Computed values

acid dissociation [Ga(C2O4)(H2O)4]⁺ ⇌ [Ga(C2O4)(OH)(H2O)3] + H⁺ in water, ligand, in any protonation state: oxalate by r2SCAN-D4/SMD//B3LYP-D4 with 12 explicit outer waters (remark: the same calculation in ωB97M-V/SMD missed its lab check; the method's mean absolute error on like measurements is 2.6 log units) → acid ionization constant (pK_a) at 25 °C 2.9
the aqueous equilibrium HNO3 ⇌ NO3⁻ + H⁺, ligand, in any protonation state: nitrate by PBE0-D3(BJ)/SMD//B3LYP-D4 with 12 explicit outer waters (remark: the method's mean absolute error on like measurements is 1.6 log units; a structure keeps a stray imaginary mode; a species often fell apart among outer waters) → acid ionization constant (pK_a) at 25 °C -3.4
formation of [ScCl(OH)(H2O)4]⁺(aq) from [ScCl(H2O)7]²⁺(aq) with release of H⁺ and 2 H2O into solution by ωB97M-V/C-PCM//B3LYP-D4 with no outer waters and a literature proton hydration energy (remark: the same calculation in ωB97M-V/SMD missed its lab check) → acid ionization constant (pK_a) at 25 °C -6.4
the aqueous equilibrium [Co(OH)3(H2O)3] ⇌ [Co(OH)4(H2O)2]⁻ + H⁺ by ωB97M-V/SMD//B3LYP-D4 with 12 explicit outer waters plus a DLPNO-CCSD(T) correction found without them (remark: the same calculation in ωB97M-V/SMD missed its lab check; the method's mean absolute error on like measurements is 1.9 log units; a large T1 diagnostic) → acid ionization constant (pK_a) at 25 °C 11.6
aqueous-phase reaction C4H4O4 = C4H3O4⁻ + H⁺, ligand, in any protonation state: maleate by PBE0-D3(BJ)/SMD//B3LYP-D4 with no outer waters and a literature proton hydration energy (remark: the same calculation in ωB97M-V/SMD missed its lab check; the method's mean absolute error on like measurements is 3.8 log units) → acid ionization constant (pK_a) at 25 °C 4.5
reaction [Cr(NH3)3(H2O)3]³⁺ ⇌ [Cr(NH3)3(OH)(H2O)2]²⁺ + H⁺ in aqueous solution by r2SCAN-D4/SMD//B3LYP-D4 with no outer waters and a literature proton hydration energy (remark: the same calculation in ωB97M-V/SMD missed its lab check; the method's mean absolute error on like measurements is 4.0 log units) → acid ionization constant (pK_a) at 25 °C -1.6
aqueous equilibrium HF ⇌ F⁻ + H⁺ by LC-ωPBE-D3(BJ)/SMD//B3LYP-D4 with no outer waters and a literature proton hydration energy (remark: the same calculation in ωB97M-V/SMD missed its lab check; the method's mean absolute error on like measurements is 3.8 log units) → acid ionization constant (pK_a) at 25 °C 13.0
formation of [Hg(NH3)(OH)(H2O)2]⁺(aq) from [Hg(NH3)(H2O)5]²⁺(aq) with release of H⁺ and 2 H2O into solution by PBE0-D3(BJ)/SMD//B3LYP-D4 with 12 explicit outer waters (remark: the same calculation in ωB97M-V/SMD missed its lab check; the method's mean absolute error on like measurements is 2.2 log units) → acid ionization constant (pK_a) at 25 °C 0.0
formation of [Pb(NH3)(OH)(H2O)2]⁺(aq) from [Pb(NH3)(H2O)5]²⁺(aq) with release of H⁺ and 2 H2O into solution by r2SCAN-D4/SMD//B3LYP-D4 with no outer waters and a literature proton hydration energy (remark: the same calculation in ωB97M-V/SMD missed its lab check; the method's mean absolute error on like measurements is 4.0 log units) → acid ionization constant (pK_a) at 25 °C 5.3
the aqueous equilibrium [Mo(OH)(H2O)5]²⁺ ⇌ [Mo(OH)2(H2O)4]⁺ + H⁺ by PBE0-D3(BJ)/SMD//B3LYP-D4 with 12 explicit outer waters (remark: the same calculation in ωB97M-V/SMD missed its lab check; the method's mean absolute error on like measurements is 2.2 log units) → acid ionization constant (pK_a) at 25 °C 3.8
acid dissociation [Co(C2O4)(H2O)4] ⇌ [Co(C2O4)(OH)(H2O)3]⁻ + H⁺ in water, ligand, in any protonation state: oxalate by ωB97M-V/C-PCM//B3LYP-D4 with no outer waters and a literature proton hydration energy (remark: the same calculation in ωB97M-V/SMD missed its lab check) → acid ionization constant (pK_a) at 25 °C 11.4
reaction [Ru(NH3)2(H2O)4]³⁺ ⇌ [Ru(NH3)2(OH)(H2O)3]²⁺ + H⁺ in aqueous solution by ωB97M-V/SMD//B3LYP-D4 with no outer waters and a literature proton hydration energy (remark: this method missed its lab check; the method's mean absolute error on like measurements is 4.1 log units) → acid ionization constant (pK_a) at 25 °C -5.6, standard reaction Gibbs energy at 25 °C -31.8 kJ/mol
dissociation of aqueous [Fe(C5H7O2)(H2O)4]²⁺ into [Fe(C5H7O2)(OH)(H2O)3]⁺ and H⁺, ligand, in any protonation state: acetylacetonate by PBE0-D3(BJ)/SMD//B3LYP-D4 with no outer waters and a literature proton hydration energy (remark: the same calculation in ωB97M-V/SMD missed its lab check; the method's mean absolute error on like measurements is 4.1 log units) → acid ionization constant (pK_a) at 25 °C 0.6
aqueous equilibrium [CdCl3(H2O)3]⁻ ⇌ [CdCl3(OH)(H2O)]²⁻ + H2O + H⁺ by ωB97M-V/SMD//B3LYP-D4 with 12 explicit outer waters (remark: this method missed its lab check; the method's mean absolute error on like measurements is 1.6 log units) → acid ionization constant (pK_a) at 25 °C 10.9, standard reaction Gibbs energy at 25 °C 62.3 kJ/mol
the aqueous equilibrium [SnCl(H2O)3]⁺ ⇌ [SnCl(OH)(H2O)2] + H⁺ by LC-ωPBE-D3(BJ)/SMD//B3LYP-D4 with no outer waters and a literature proton hydration energy (remark: the same calculation in ωB97M-V/SMD missed its lab check; the method's mean absolute error on like measurements is 4.1 log units) → acid ionization constant (pK_a) at 25 °C 3.8
loss of H⁺ and H2O from [Ba(OH)(H2O)7]⁺ to give [Ba(OH)2(H2O)5] in water by ωB97M-V/SMD//B3LYP-D4 with 12 explicit outer waters (remark: this method missed its lab check; the method's mean absolute error on like measurements is 1.6 log units) → acid ionization constant (pK_a) at 25 °C 15.5, standard reaction Gibbs energy at 25 °C 88.7 kJ/mol
acid dissociation [WO(OH)3(H2O)2] ⇌ [WO(OH)4(H2O)]⁻ + H⁺ in water by LC-ωPBE-D3(BJ)/SMD//B3LYP-D4 with no outer waters and a literature proton hydration energy (remark: the same calculation in ωB97M-V/SMD missed its lab check; the method's mean absolute error on like measurements is 4.1 log units) → acid ionization constant (pK_a) at 25 °C 4.6
acid dissociation [Pt(OH)3(H2O)3]⁺ ⇌ [Pt(OH)4(H2O)2] + H⁺ in water by ωB97M-V/SMD//B3LYP-D4 with no outer waters and a literature proton hydration energy (remark: this method missed its lab check; the method's mean absolute error on like measurements is 4.1 log units) → acid ionization constant (pK_a) at 25 °C 0.3, standard reaction Gibbs energy at 25 °C 1.5 kJ/mol
aqueous equilibrium [Cu(C3H2O4)(H2O)2]⁻ ⇌ [Cu(C3H2O4)(OH)]²⁻ + H2O + H⁺, ligand, in any protonation state: malonate by PBE0-D3(BJ)/SMD//B3LYP-D4 with no outer waters and a literature proton hydration energy (remark: the same calculation in ωB97M-V/SMD missed its lab check; the method's mean absolute error on like measurements is 4.1 log units) → acid ionization constant (pK_a) at 25 °C 11.0
loss of H⁺ from the C6H16NO3⁺ cation to give neutral C6H15NO3 in water, ligand, in any protonation state: triethanolamine by ωB97M-V/SMD//B3LYP-D4 with 12 explicit outer waters plus a DLPNO-CCSD(T) correction found without them (remark: the method's mean absolute error on like measurements is 1.0 log units) → acid ionization constant (pK_a) at 25 °C 11.4
loss of H⁺ from the monoanion C4H5O6⁻ to form the dianion C4H4O6²⁻ in water, ligand, in any protonation state: L-tartrate by ωB97M-V/C-PCM//B3LYP-D4 with no outer waters and a literature proton hydration energy (remark: the same calculation in ωB97M-V/SMD missed its lab check) → acid ionization constant (pK_a) at 25 °C 6.2
reaction [Ga(C3H4N2)(H2O)5]³⁺ ⇌ [Ga(C3H4N2)(OH)(H2O)4]²⁺ + H⁺ in aqueous solution, ligand, in any protonation state: imidazole by ωB97M-V/SMD//B3LYP-D4 with 12 explicit outer waters (remark: this method missed its lab check; the method's mean absolute error on like measurements is 1.6 log units) → acid ionization constant (pK_a) at 25 °C 2.1, standard reaction Gibbs energy at 25 °C 12.2 kJ/mol
dissociation equilibrium [Ce(C6H5O2)(H2O)7]²⁺ ⇄ H⁺ + [Ce(C6H4O2)(H2O)6]⁺ + H2O in aqueous medium, ligand, in any protonation state: catecholate by ωB97M-V/SMD//B3LYP-D4 with 12 explicit outer waters (remark: this method missed its lab check; the method's mean absolute error on like measurements is 1.6 log units) → acid ionization constant (pK_a) at 25 °C 7.1, standard reaction Gibbs energy at 25 °C 40.3 kJ/mol
dissociation of aqueous [NbO(OH)(H2O)4]²⁺ into [NbO(OH)2(H2O)3]⁺ and H⁺ by ωB97M-V/C-PCM//B3LYP-D4 with no outer waters and a literature proton hydration energy (remark: the same calculation in ωB97M-V/SMD missed its lab check) → acid ionization constant (pK_a) at 25 °C -17.0